Calculated properties

Formula  Case  Method  Remark  Result
reaction Ru(EtCp)(dmpd)* → Ru(EtCp)* + dmpd* on Ru(0001) precovered with 7.5 O per nm²  1.59 nm² cell, dmpd: 2,4-dimethylpentadienyl  r²SCAN+rVV10//rev-vdW-DF2  the same calculation in rev-vdW-DF2 missed its lab check on clean surfaces' barriers; the path may rise further; only an estimate, as no saddle converged  E_TS − E_IS, with the adsorbed reactant as initial state 2.42 eV; saddle-point energy with respect to the gaseous reactant 0.64 eV
C2H4* dissociation to CH2CH* + H* on the RhAl(110) surface exposing both Al and Rh  -  rev-vdW-DF2  this method missed its lab check  E_TS − E_IS, with the adsorbed reactant as initial state 0.72 eV; saddle-point energy with respect to the gaseous reactant -0.38 eV
the reaction MoH* → Mo* + H* on Si-terminated Mo3Si(110)  -  rev-vdW-DF2  this method missed its lab check  E_TS − E_IS, with the adsorbed reactant as initial state 0.47 eV
CH3NC(CH3)NCH2(ads) → CH3NC(CH3)NCH(ads) + H(ads) on the Ir(111) surface  -  optB88-vdW//rev-vdW-DF2  the same calculation in rev-vdW-DF2 missed its lab check  E_TS − E_IS, with the adsorbed reactant as initial state 0.87 eV; saddle-point energy with respect to the gaseous reactant -2.36 eV
H atom transfer from adsorbed CH3CH2CH2CH3 to the Al-terminated θ-CuAl2(001) surface, leaving CH3CH2CH2CH2*  -  r²SCAN+rVV10//rev-vdW-DF2  the same calculation in rev-vdW-DF2 missed its lab check  E_TS − E_IS, with the adsorbed reactant as initial state 1.41 eV; saddle-point energy with respect to the gaseous reactant 1.06 eV
the reaction AlCl2* → AlCl* + Cl* on Ni(111)  -  r²SCAN+rVV10//rev-vdW-DF2  the same calculation in rev-vdW-DF2 missed its lab check  E_TS − E_IS, with the adsorbed reactant as initial state 0.09 eV
reaction Ti(CH3CH(CH3)O)2(NH2)* → Ti(CH3CH(CH3)O)(NH2)* + CH3CH(CH3)O* on N/Ti-terminated TiN(100)  -  rev-vdW-DF2  this method missed its lab check  E_TS − E_IS, with the adsorbed reactant as initial state 1.44 eV
*Al(C2H5)3 → *Al(C2H5)2 + *C2H5 on Al3Sc(111) (Al/Sc-terminated, Sc precoverage 10.3 nm⁻²)  1.16 nm² cell  optB88-vdW//rev-vdW-DF2  the same calculation in rev-vdW-DF2 missed its lab check on clean surfaces' barriers; the surface itself rearranges; the saddle has no imaginary mode on a rigid slab; the program warned about an electronic state  E_TS − E_IS, with the adsorbed reactant as initial state 0.64 eV
the reaction N(CH3)2* → CH3NCH2* + H* on Ni-terminated δ-Ni2Si(100) (axes b < a < c)  -  optB88-vdW//rev-vdW-DF2  the same calculation in rev-vdW-DF2 missed its lab check  E_TS − E_IS, with the adsorbed reactant as initial state 0.85 eV
CH3CHCH2(ads) → CH2CHCH2(ads) + H(ads) on the Mo(321) surface  -  RPBE//rev-vdW-DF2  -  E_TS − E_IS, with the adsorbed reactant as initial state 0.35 eV; saddle-point energy with respect to the gaseous reactant -0.51 eV
CH3CH2CH2CH2(ads) → CH3CH2CH2CH(ads) + H(ads) on the Rh(211) surface  -  optB88-vdW//rev-vdW-DF2  the same calculation in rev-vdW-DF2 missed its lab check  E_TS − E_IS, with the adsorbed reactant as initial state 0.34 eV
reaction Si3H8* → SiH3SiH2* + SiH3* on Si-terminated tetragonal MoSi2(112) precovered with 12.1 O per nm²  1.24 nm² cell  optB88-vdW//rev-vdW-DF2  the same calculation in rev-vdW-DF2 missed its lab check on clean surfaces' barriers; the surface itself rearranges; the layer has a lower arrangement that the search missed; may include a further rebuilding of the surface; a lower path, on which other bonds change too, may exist; only an estimate, as no saddle converged  E_TS − E_IS, with the adsorbed reactant as initial state 1.24 eV; transition-state energy relative to the separately adsorbed products 1.01 eV
cleavage of the acetylacetonate ligand from adsorbed AlH(acac) on Al/Co-terminated CoAl(110) (both fragments remaining adsorbed)  acac: acetylacetonate  RPBE//rev-vdW-DF2  a much lower path may exist; an earlier saddle may be higher  E_TS − E_IS, with the adsorbed reactant as initial state 2.92 eV
AlHCl2(ads) → AlCl2(ads) + H(ads) on the Cu(111) surface  -  optB88-vdW//rev-vdW-DF2  the same calculation in rev-vdW-DF2 missed its lab check  E_TS − E_IS, with the adsorbed reactant as initial state 0.06 eV; saddle-point energy with respect to the gaseous reactant -1.35 eV
reaction chd* → cyclo[CH2CHCHCHCHCH]* + H* on Al-terminated Al3Ti(110)  chd: 1,3-cyclohexadiene  rev-vdW-DF2  this method missed its lab check  E_TS − E_IS, with the adsorbed reactant as initial state 0.88 eV; saddle-point energy with respect to the gaseous reactant 0.09 eV
W(C2H5)(a) → W(a) + C2H5(a) on the (110) face of tungsten  -  r²SCAN+rVV10//rev-vdW-DF2  the same calculation in rev-vdW-DF2 missed its lab check  E_TS − E_IS, with the adsorbed reactant as initial state 0.40 eV
reaction CO* → C* + O* on Ni/Si-terminated NiSi(111) precovered with 13.0 Si per nm²  1.16 nm² cell  rev-vdW-DF2  this method missed its lab check on clean surfaces' barriers; the surface itself rearranges  E_TS − E_IS, with the adsorbed reactant as initial state 0.57 eV; transition-state energy relative to the separately adsorbed products 2.02 eV; saddle-point energy with respect to the gaseous reactant 0.28 eV
Co(cyclo-CCHCHCHCH)* → Co* + cyclo-CCHCHCHCH* on Co(0001)  -  optB88-vdW//rev-vdW-DF2  the same calculation in rev-vdW-DF2 missed its lab check; the saddle has no imaginary mode on a rigid slab  E_TS − E_IS, with the adsorbed reactant as initial state 0.75 eV
H-loss step CH3CH2CH2CH* → CH3CH2CH2C* + H* on the ScSi(010) slab (Sc/Si-terminated, bulk cell edges c < a < b)  -  RPBE//rev-vdW-DF2  the program warned about an electronic state  E_TS − E_IS, with the adsorbed reactant as initial state 0.98 eV
elementary step SiH2CH3* + * → SiHCH3* + H* on C54-TiSi2(111) with Si termination  -  r²SCAN+rVV10//rev-vdW-DF2  the same calculation in rev-vdW-DF2 missed its lab check  E_TS − E_IS, with the adsorbed reactant as initial state 0.31 eV
elementary step Ta(CH3O)* → Ta* + CH3O* on the Si-terminated TaSi2(10-12) slab  -  r²SCAN+rVV10//rev-vdW-DF2  the same calculation in rev-vdW-DF2 missed its lab check; the saddle has no imaginary mode on a rigid slab; the barrier may be too low, as DFT didn't follow the whole path  E_TS − E_IS, with the adsorbed reactant as initial state 1.99 eV
COH* → OH* + C* on Al/Ni-terminated NiAl(110)  -  rev-vdW-DF2  this method missed its lab check  E_TS − E_IS, with the adsorbed reactant as initial state 0.32 eV
surface reaction CH2OH_ads → CH2_ads + OH_ads on CoSi2(111), Si termination  -  optB88-vdW//rev-vdW-DF2  the same calculation in rev-vdW-DF2 missed its lab check  E_TS − E_IS, with the adsorbed reactant as initial state 0.36 eV
ring ligand detachment from adsorbed Ir(cyclo[C(CHCH3)CHCHCHCH]) to form Ir* and cyclo[C(CHCH3)CHCHCHCH]* on the mixed Al–Ir termination of IrAl(110)  -  optB88-vdW//rev-vdW-DF2  the same calculation in rev-vdW-DF2 missed its lab check; a much lower path may exist  E_TS − E_IS, with the adsorbed reactant as initial state 1.29 eV